{"compound": "Al", "space_group": "Fm-3m", "system": "cleavage through a sheet of Se on Al sites in the (111) plane, 3.63 Se per nm² or 1 per 4 primitive cells of the plane, neutral cell, cut between atomic planes 2.30 Å apart, with Se in the crystal before cleaving", "method": "r²SCAN", "remark": "estimated from the stress that remains", "expansion perpendicular to the sheet [Å]": 0.35}